First-principles data

formula & space group & case & theory & remark & magnetic moment per atom [μB/atom] \\
\hline
Fe3MnPtNi & P4mm & -2.25% biaxial strain in the (001) plane & LDA (VWN) & doubtful & 1.0 \\
CoCu & P-6m2 & - & AM05 & - & 0.8 \\
Mn2O7W2 & C2/m & - & r²SCAN & - & 0.0 \\
CdEuInPd & F-43m & - & PBEsol & - & 1.7 \\